With LAK on r²SCAN geometries, we obtain for an O atom (bonded to 1 In, 1 Ga and 1 Zn; 3.35 Å from the defect) at an O vacancy holding one H (charge +1; as H on metal; the missing O was bonded to 2 In, 1 Ga and 1 Zn; nearest metals Ga at 1.8 Å, In at 2.2 Å, In at 2.6 Å, Zn at 3.6 Å and Zn at 3.7 Å) in a-InGaZnO4 (low density, 5.53 g/cc) (remark: such values missed their lab check; a learned potential made the glass; includes a lasting rearrangement of the glass) a quadrupole coupling C_Q of ¹⁷O of -4.49 MHz.